First-principles data

With r2SCAN, we obtain for inverse spinel iron(II,III) oxide a net magnetization of 0.6 μ_B/atom. When it is measured, the saturation moment per atom is 0.583 μB (magnetite, saturation moment per formula unit). Calculations on K4NbO4 (space group P-421c) with r2SCAN (remark: the magnetic order is undecided) yield a net magnetization of 0.1 μ_B/atom. With r2SCAN+rVV10, we obtain for AgSn2As3 (space group Cc) a net magnetization of 0.0 μ_B/atom. Calculations on Lu6Hf2V5Re3B32 (space group Pm) with HSE06 (remark: the magnetic order is undecided) yield a net magnetization of 0.0 μ_B/atom. Calculations on Tm2TeS2 (space group Immm) with r2SCAN+rVV10 (remark: 4f moments left out) yield a net magnetization of 0.0 μ_B/atom. With r2SCAN+U, we obtain for Fe8O9 (space group P-1) a net magnetization of 0.0 μ_B/atom. With r2SCAN, we obtain for BiVO4 (bismuth vanadate) (space group C2) a net magnetization of 0.0 μ_B/atom. With r2SCAN, we obtain for Nb2N3 (space group Pnma) a net magnetization of 0.0 μ_B/atom. Calculations on PtGe2 (platinum digermanide) (space group Pnnm) with r2SCAN yield a net magnetization of 0.0 μ_B/atom. Calculations on ordered Mg0.75Hg0.25Po (space group I-42m) with r2SCAN+rVV10 yield a net magnetization of 0.0 μ_B/atom. Calculations on Ti3Ta2V4WO20 (space group Cm) with r2SCAN+U yield a net magnetization of 0.0 μ_B/atom. With r2SCAN, we obtain for ZrCu (space group P4/nmm) a net magnetization of 0.0 μ_B/atom. Calculations on KScSi (space group P4/nmm) with r2SCAN yield a net magnetization of 0.0 μ_B/atom. Calculations on Na4Au2O (space group I4/mmm) with r2SCAN yield a net magnetization of 0.0 μ_B/atom. Calculations on SrOs2Be2 (space group I4/mmm) with r2SCAN yield a net magnetization of 0.0 μ_B/atom. With r2SCAN, we obtain for Sc4SbSeBr4 (space group P2/c) a net magnetization of 0.0 μ_B/atom.